Computed values

CuGaBr$_4$ [#10], two-dimensional crystal, thickness of 3 layers
functional: PBEsol+D3(BJ)
ionization energy: 4.87 eV

BiSb$_3$SeTe$_5$ [#8], two-dimensional crystal, 1-layer slab
functional: r2SCAN+rVV10
ionization energy: 5.12 eV

(11$\bar{2}$0)-oriented In$_2$GaSbAs$_2$ surface [#156], 8.8 Å thick film
functional: PBE+D3(BJ)
ionization energy: 4.76 eV

Sb$_2$Te$_3$ [#166], two-dimensional crystal, 1-layer slab
functional: r2SCAN+rVV10
ionization energy: 5.04 eV

tetragonal BiOBr [#129], two-dimensional crystal, thickness of 3 layers
functional: rVV10
ionization energy: 7.28 eV
experimental value: BiOBr (P4/nmm): ionisation energy 5.94 eV (as-prepared powder, UPS)

(10$\bar{1}$0)-oriented Al$_2$S$_3$ surface [#167], 3.5 Å thick film
functional: DFT (LDA)
ionization energy: 6.20 eV

(11$\bar{2}$0)-oriented CuPt-ordered Ga$_{0.5}$Al$_{0.5}$As surface [#160], 10.2 Å thick film
functional: HSE06@PBE
ionization energy: 5.49 eV

Pt$_3$Se$_2$S$_4$, two-dimensional crystal
functional: DFT (LDA)
ionization energy: 6.26 eV